{"compound": "bare MgO(100)", "system": "surface Mg atom (bonded to 5 O, and to N of the adsorbate; 0.2 Å above the adsorbate-free surface's top heavy atom; one of 3 alike) beside intact adsorbed Zr(NMe2)4, coverage 0.71 per nm²", "method": "PBEsol ΔSCF on r2SCAN+rVV10 geometries", "remark": "its lab check passed, but had no case like this", "ΔE_B(Mg 2p3/2) relative to the substrate line [eV]": 0.33}